Simulation summary

At the DFT (r2SCAN) level, an In atom (with a share of the trapped electrons; neighbours O at 2.08, 2.22, 2.26, 2.45 and 2.46 Å; nearest metal Zn at 2.58 Å; 4.91 Å from the defect) at interstitial H (charge -1; as a hydroxyl; nearest metals Zn at 2.4 Å, Ga at 2.4 Å, Zn at 2.4 Å, Zn at 2.7 Å and Ga at 3.1 Å) in amorphous phase of In-Ga-Zn-O with 2:1:3 cation stoichiometry (remark: a learned potential made the glass; it may ionize in a larger cell; metals trap two of the electrons, and in HSE06 such forms are almost never as stable as charge +1) shows a s-electron gain inside the atomic sphere vs. the same atom with no defect of 0.14. At the DFT (r2SCAN) level, a Ga atom (with a share of the trapped electrons; neighbours O at 1.85, 1.90 and 1.93 Å; nearest metal Ga at 2.53 Å; 3.07 Å from the defect) at an O vacancy holding one H (charge -1; as H on metal; the missing O was bonded to 2 Ga and 1 Zn; nearest metals Ga at 1.8 Å, Ga at 1.9 Å, Ga at 3.1 Å, Ga at 3.1 Å and Zn at 3.3 Å) in amorphous Ga-Zn-O with Ga:Zn = 2:1 (remark: a learned potential made the glass; metals trap two of the electrons) shows a s-electron gain inside the atomic sphere vs. the same atom with no defect of 0.08. According to DFT (r2SCAN), an In atom (with a share of the trapped electrons; neighbours O at 2.08, 2.25, 2.28, 2.28 and 2.29 Å; nearest metal In at 3.01 Å; 2.08 Å from the defect) at an O vacancy (charge 0; the missing O was bonded to 3 In and 1 Ga; nearest metals In at 2.0 Å, In at 2.1 Å, In at 2.1 Å, Ga at 2.3 Å and Ga at 4.0 Å) in amorphous In-Ga-O with In:Ga = 2:1 (remark: a learned potential made the glass; it may ionize in a larger cell) has a s-electron gain inside the atomic sphere vs. the same atom with no defect of 0.08. At the DFT (r2SCAN) level, a Zn atom (with a share of the trapped electrons; neighbours O at 1.88, 2.04 and 2.27 Å; nearest metal In at 2.80 Å; 1.6 Å from the defect) at an O vacancy with one H 2.6 Å away (charge -1; as H on metal; the missing O was bonded to 2 In and 2 Zn; the metals nearest to the vacant site are Zn at 1.6 Å, In at 1.9 Å, In at 2.1 Å, Zn at 2.5 Å and Zn at 3.5 Å) in amorphous In-Ga-Zn oxide (In:Ga:Zn = 2:1:1) (remark: a learned potential made the glass; metals trap two of the electrons, and in HSE06 such forms are almost never as stable as charge +1) shows a s-electron gain inside the atomic sphere vs. the same atom with no defect of 0.08. At the DFT (r2SCAN) level, a Zn atom (with a share of the trapped electrons; neighbours O at 1.91, 2.01 and 2.17 Å; nearest metal Ga at 2.39 Å; 1.48 Å from the defect) at an O vacancy with one H 3.5 Å away (charge -1; as H on metal; the missing O was bonded to 1 Ga and 3 Zn; the metals nearest to the vacant site are Zn at 1.5 Å, Ga at 1.7 Å, Zn at 2.0 Å, In at 3.3 Å and Ga at 3.5 Å) in amorphous phase of In-Ga-Zn-O with 3:2:1 cation stoichiometry (remark: a learned potential made the glass; metals trap two of the electrons, and in HSE06 such forms are almost never as stable as charge +1) shows a s-electron gain inside the atomic sphere vs. the same atom with no defect of 0.09. According to DFT (r2SCAN), an In atom (with a share of the trapped electrons; neighbours O at 2.16, 2.19, 2.48 and 2.56 Å; nearest metal Ga at 2.61 Å; 1.82 Å from the defect) at an O vacancy with one H 3.2 Å away (charge -1; as H on metal; the missing O was bonded to 3 Ga; the metals nearest to the vacant site are Ga at 1.6 Å, In at 1.8 Å, Ga at 2.1 Å, Ga at 3.1 Å and Ga at 3.4 Å) in amorphous In-Ga-O with In:Ga = 1:5 (remark: a learned potential made the glass; metals trap two of the electrons, and in HSE06 such forms are almost never as stable as charge +1) has a s-electron gain inside the atomic sphere vs. the same atom with no defect of 0.25. According to DFT (r2SCAN), an In atom (with a share of the trapped electrons; neighbours O at 2.11, 2.25, 2.31 and 2.43 Å; nearest metal In at 2.78 Å; 1.88 Å from the defect) at an O vacancy (charge 0; the missing O was bonded to 3 In; nearest metals In at 1.9 Å, In at 2.0 Å, In at 2.5 Å, Zn at 3.0 Å and Zn at 3.1 Å) in amorphous In-Zn-O with In:Zn = 2:1 (remark: a learned potential made the glass) has a s-electron gain inside the atomic sphere vs. the same atom with no defect of 0.13. According to DFT (r2SCAN), an In atom (with a share of the trapped electrons; neighbours O at 2.19, 2.22, 2.29 and 2.38 Å; nearest metal Zn at 2.82 Å; 2.88 Å from the defect) at interstitial H (charge -1; as a hydroxyl; nearest metals Zn at 2.4 Å, Zn at 2.7 Å, Zn at 2.7 Å, In at 2.8 Å and In at 2.9 Å) in amorphous In-Zn oxide (In:Zn = 1:3) (remark: a learned potential made the glass; it may ionize in a larger cell; metals trap two of the electrons, and in HSE06 such forms are almost never as stable as charge +1; includes a lasting rearrangement of the glass) has a s-electron gain inside the atomic sphere vs. the same atom with no defect of 0.17. At the DFT (r2SCAN) level, an In atom (with a share of the trapped electrons; neighbours O at 2.17, 2.22 and 2.22 Å; nearest metal Zn at 3.07 Å; 1.48 Å from the defect) at an O vacancy with one H 2.6 Å away (charge -1; as H on metal; the missing O was bonded to 2 In and 1 Zn; the metals nearest to the vacant site are In at 1.5 Å, In at 1.9 Å, Zn at 3.3 Å, Zn at 3.4 Å and Zn at 3.5 Å) in low-density amorphous InGaZnO4 (5.53 g/cm³) (remark: a learned potential made the glass; the structure isn't a minimum in HSE06; metals trap two of the electrons, and in HSE06 such forms are almost never as stable as charge +1) shows a s-electron gain inside the atomic sphere vs. the same atom with no defect of 0.18. According to DFT (r2SCAN), a Ga atom (with a share of the trapped electrons; neighbours O at 1.86, 1.90 and 1.95 Å; nearest metal Zn at 2.40 Å; 4.0 Å from the defect) at interstitial H (charge -1; as a hydroxyl; nearest metals Zn at 2.4 Å, Ga at 2.4 Å, Zn at 2.4 Å, Zn at 2.6 Å and Ga at 3.2 Å) in amorphous Ga-Zn-O with Ga:Zn = 1:1 (remark: a learned potential made the glass; metals trap two of the electrons; includes a lasting rearrangement of the glass) has a s-electron gain inside the atomic sphere vs. the same atom with no defect of 0.13. At the DFT (r2SCAN) level, an In atom (with a share of the trapped electrons; neighbours O at 2.16, 2.20, 2.22 and 2.22 Å; nearest metal In at 2.87 Å; 2.96 Å from the defect) at an O vacancy holding one H (charge -1; as H on metal; the missing O was bonded to 1 In and 2 Ga; nearest metals Ga at 1.8 Å, In at 2.1 Å, Ga at 2.4 Å, In at 3.0 Å and Ga at 3.6 Å) in amorphous In-Ga-O with In:Ga = 1:2 (remark: a learned potential made the glass; it may ionize in a larger cell; metals trap two of the electrons, and in HSE06 such forms are almost never as stable as charge +1) shows a s-electron gain inside the atomic sphere vs. the same atom with no defect of 0.08. At the DFT (r2SCAN) level, a Ga atom (with a share of the trapped electrons; neighbours O at 1.87, 1.88 and 1.91 Å; nearest metal Ga at 2.50 Å; 1.5 Å from the defect) at an O vacancy (charge 0; the missing O was bonded to 3 Ga; nearest metals Ga at 1.5 Å, Ga at 1.6 Å, Ga at 2.1 Å, Ga at 3.2 Å and Ga at 3.4 Å) in glassy Ga2O3 (remark: a learned potential made the glass) shows a s-electron gain inside the atomic sphere vs. the same atom with no defect of 0.08.